DFT results

Zr(NMe2)4 adsorbed on hydroxylated β-Ga2O3(010), with 5.8 terminal OH and 5.8 bridging OH per nm², coverage 0.73 per nm², reacted: ZrC8H26N4 (with H2 from the surface, on O)
functional: RPBE-D3//r2SCAN+rVV10
remark: not checked against measurements; other products may be lower
reactive adsorption energy from the gas (negative if exothermic): -3.10 eV

MeOH adsorbed on bare monoclinic ZrO2(001), coverage 0.93 per nm², reacted: split into CH3O (on Zr) and H (on O), 1 O-H bond opened
functional: r2SCAN+rVV10
remark: the surface is metastable, as it has a lower form; other products may be lower
reactive adsorption energy from the gas (negative if exothermic): -2.44 eV

SiHMe3 adsorbed on hydroxylated bixbyite In2O3(111), with 3.4 bridging OH per nm², coverage 0.56 per nm², reacted: split into SiC3H9 (on O) and H (on O), 1 Si-H bond opened
functional: rev-vdW-DF2//r2SCAN+rVV10
remark: not checked against measurements; electrons probably enter the slab's conduction band, so it's sensitive to the cell and method; other products may be lower
reactive adsorption energy from the gas (negative if exothermic): -1.56 eV

SiH2Cl2 adsorbed on AlN(0001), with OH on three in four of the top Al atoms and H2O on the rest, coverage 1.00 per nm², reacted: split into SiH2Cl (on O) and Cl (unbound), 1 Si-Cl bond opened
functional: rev-vdW-DF2//r2SCAN+rVV10
remark: not checked against measurements; the slab has an unscreened polarization field; the surface is metastable, as it has a lower form; other products may be lower
reactive adsorption energy from the gas (negative if exothermic): -1.20 eV

ZnEt2 adsorbate on clean GaP(110), coverage 0.80 per nm², reacted: split into ZnC2H5 (on P) and C2H5 (on Ga), 1 Zn-C bond opened
functional: RPBE-D3//r2SCAN+rVV10
remark: the same calculation in r2SCAN+rVV10 missed its lab check; other products may be lower
reactive adsorption energy from the gas (negative if exothermic): -1.63 eV

NF3 on OH/H-terminated Ge(100)-(2×1), one of each per dimer, with the OH groups all on one side of the dimer row, coverage 0.78 per nm², reacted: split into NF2 (on Ge) and F (on Ge), 1 F-N bond opened
functional: HSE06-D3//r2SCAN+rVV10
remark: not checked against measurements; other products may be lower
reactive adsorption energy from the gas (negative if exothermic): -2.16 eV

O3/H(1 ML, fcc)/Co(0001), coverage 1.19 per nm², reacted: split into O2H (with H from the surface, on Co) and O (on Co), 1 O-O bond opened
functional: rev-vdW-DF2
remark: not checked against measurements; other products may be lower
reactive adsorption energy from the gas (negative if exothermic): -3.61 eV

Si2H6 adsorbed on the clean m-HfO2(001) surface, coverage 0.95 per nm², reacted: split into Si2H5 (on Hf and O) and H (on Hf), 1 Si-H bond opened
functional: ωB97M-V//r2SCAN+rVV10
remark: not checked against measurements; the surface is metastable, as it has a lower form; other products may be lower
reactive adsorption energy from the gas (negative if exothermic): -2.21 eV